First-principles data

BaLi2Al [Cmcm]
functional: LDA
D(E) averaged from about 0.2 eV below to about 0.2 eV above EF: 0.780 states/eV per atom

Sr2RhCdN [P4/mmm], on the lattice of Sr2RhZnN
functional: PBEsol+SOC
D(E) averaged from about 0.2 eV below to about 0.2 eV above EF: 0.378 states/eV per atom

CuAl2-type AgIn2, uniaxially strained by +1.5% along [110]
functional: r2SCAN+D3(BJ)-ATM+SOC
D(E) averaged from about 0.2 eV below to about 0.2 eV above EF: 0.379 states/eV per atom

Ni6InSb [P4/mmm]
functional: PBEsol+SOC
D(E) averaged from about 0.2 eV below to about 0.2 eV above EF: 0.711 states/eV per atom

VMo4Sn [Cmmm]
functional: PBEsol
D(E) averaged from about 0.2 eV below to about 0.2 eV above EF: 1.010 states/eV per atom

orthorhombic TaNi3, uniaxially strained by +2% along [100]
functional: WC
D(E) averaged from about 0.2 eV below to about 0.2 eV above EF: 0.622 states/eV per atom

Z-phase TaCrN [P4/nmm]
functional: optB88-vdW
D(E) averaged from about 0.2 eV below to about 0.2 eV above EF: 0.361 states/eV per atom

TaAg2Al5 [I4/mmm]
functional: BLYP
D(E) averaged from about 0.2 eV below to about 0.2 eV above EF: 0.321 states/eV per atom

Pt3Al5 [C2/m]
functional: optPBE-vdW
D(E) averaged from about 0.2 eV below to about 0.2 eV above EF: 0.298 states/eV per atom

CrPd2Zn6 [C2/m], fixed CrPd2Au6 cell
functional: vdW-DF-C09
D(E) averaged from about 0.2 eV below to about 0.2 eV above EF: 0.391 states/eV per atom
spin polarization ratio near the Fermi energy: 6.92 %
maximum local spin moment: 3.736 μB

InSn3 [I-42d]
functional: PBEsol
remark: doubtful: the k-mesh, or the interpolation on it, may be too coarse
D(E) averaged from about 0.2 eV below to about 0.2 eV above EF: 0.420 states/eV per atom

Zr3PtNiMnAl3 [P-6]
functional: WC
remark: doubtful
D(E) averaged from about 0.2 eV below to about 0.2 eV above EF: 0.672 states/eV per atom